DFT results

At the r²SCAN+rVV10 level, a sheet of CoCl3 (space group P-31m) (2 layers) shows an ionisation energy of 7.1 eV.
According to DFT (r2SCAN), the (11-20) surface of CdIn4As4Se (space group R3m) (4.3 Å film) has an ionisation energy of 5.4 eV.
At the r²SCAN+rVV10 level, the (10-10) surface of Rb2LiCrI6 (space group P-3m1) (13.6 Å film) shows an ionisation energy of 5.5 eV.
At the hybrid DFT (HSE06) level, a free-standing 2D crystal of AgCrP2S6 (space group P2/c, #13) (1 layer) (remark: not the ground state) shows an ionisation energy of 6.7 eV.
According to DFT (PBEsol), a (010)-oriented surface of Ga3Al3Sb2PAs3 (space group Cm, #8) (12.3 Å film) has an ionisation energy of 4.9 eV.
According to HSEsol, a (010) slab of Cs2Se (about 10 Å thick, with Tl for the outermost Cs) has an ionisation energy of 4.7 eV.
At the rVV10 level, a (0001)-oriented surface of MgNiO3 (space group R-3, #148) (18.0 Å film) (remark: doubtful: the cell may not be fully relaxed) shows an ionisation energy of 7.0 eV.
According to N12-SX, a (100)-oriented surface of Al3BP3As (space group Pmm2, #25) (9.2 Å film) has an ionisation energy of 5.5 eV.
At the DFT (LDA) level, a sheet of ScInSnF6 (space group P3) (2 layers) (remark: doubtful) shows an ionisation energy of 8.0 eV.
At the DFT (PBEsol) level, a (100)-oriented surface of KHI2 (space group I4/mcm, #140) (3.9 Å film) shows an ionisation energy of 6.4 eV.
At the DFT (PBEsol) level, the (100) surface of Na2PtSe2 (space group Cmc21) (7.4 Å film) shows an ionisation energy of 4.0 eV.
According to TPSS, a (001)-oriented surface of SrTeO4 (space group P2/c, #13) (10.6 Å film) has an ionisation energy of 6.1 eV.
According to r²SCAN+rVV10, a free-standing 2D crystal of GaGeSe (space group R-3m, #166) (2 layers) has an ionisation energy of 5.2 eV.
At the hybrid DFT (HSE06) level, a (010)-oriented surface of InAlTe3 (space group P2_1/c, #14) (4.1 Å film) shows an ionisation energy of 5.8 eV.
At the hybrid DFT (HSE06) level, a (010)-oriented surface of RbHg2InTe4 (space group I222, #23) (4.4 Å film) shows an ionisation energy of 5.8 eV.
According to DFT (PBEsol), a (010)-oriented surface of LiCNS (space group Pnma, #62) (5.4 Å film) (remark: doubtful: the cells may differ in a second way, such as a distortion that only some of them made, so their differences needn't come from the stated change) has an ionisation energy of 6.5 eV.
At the HSE06+D3 level, a free-standing 2D crystal of SiAsS (space group P-1, #2) (4 layers) (remark: doubtful: the cell may not be fully relaxed) shows an ionisation energy of 5.7 eV.
At the DFT (PBEsol) level, a (100) slab of Mg2TaN3 (about 10 Å thick ({11-20} on the underlying hexagonal axes), with Zn for the outermost Mg) shows an ionisation energy of 5.9 eV.
At the r²SCAN+rVV10 level, a (11-20)-oriented surface of RbNbCl6 (space group R-3m, #166) (4.8 Å film) shows an ionisation energy of 7.8 eV.
According to PBEsol+D3, the (100) surface of Zn4STe3 (space group I-42m) (11.8 Å film) has an ionisation energy of 4.7 eV.
At the HISS level, a sheet of Mo2SSe2Te (remark: doubtful) shows an ionisation energy of 5.5 eV.
According to HISS+SOC, a (110)-oriented surface of post-perovskite MgGeO3 (space group Cmcm, #63) (5.4 Å film) has an ionisation energy of 7.8 eV.
According to DFT (PBEsol), a (100)-oriented surface of Pb4SnSe2Te3 (space group Imm2, #44) (8.9 Å film) has an ionisation energy of 4.6 eV.
According to hybrid DFT (HSE06), a (010)-oriented surface of BaLaAgS3 (space group P2_1/m, #11) (4.2 Å film) has an ionisation energy of 4.9 eV.